{"formula": "non-crystalline InGaZnO₄ formed by cooling at 270 kelvin per picosecond", "case": "Ga atom (bonded to 5 O; 3.61 Å from the defect) at an O vacancy holding two H (charge 0; as two H on metals; the missing O was bonded to 3 Zn; nearest metals Zn at 1.6 Å, Zn at 2.1 Å, Zn at 2.3 Å, Zn at 3.1 Å and In at 3.7 Å)", "xc": "r²SCAN", "remark": "not checked against measurements; a learned potential made the glass; with the core hole its sign may differ", "Ga 1s XPS binding energy shift (initial-state approximation) referenced to the mean of all Ga sites in the defect-free film [eV]": 0.11, "initial-state gallium 1s core-electron binding energy minus that of the same atom without the defect [eV]": 0.03}